[optB86b-vdW] NbW2HSe6 [No. 8]: density = 8.10 g/cm³, energy above competing phases = 25 meV/atom
[HSE06] KZn4As3 [No. 166]: calculated least direct gap = 0.69 eV
[PBEsol] CeCo6Ni6B6 [No. 166]: energy to lift an f electron into the empty bands, in the Hubbard-I limit = 1.4 eV
[the learned potential PET-MAD, at its own relaxed structure and not DFT's] Hg2Al2Te5 [Imm2]: volume in a learned potential, at its own relaxed structure = 34.02 Å³ per atom, formation energy in a learned potential, at its own relaxed structures = -0.397 eV per atom, energy above rivals in a learned potential, at its own relaxed structures = 39 meV per atom